Computed values

[PET-MAD-S 1.6 (machine-learned potential)] SnPbSi6C4Ge4 [Pm] (remark: doubtful: the cell and its end members may not have kept one structure): energy of mixing from SnSi3C2Ge2 and PbSi3C2Ge2 in the Pm structure = 28.09 meV/atom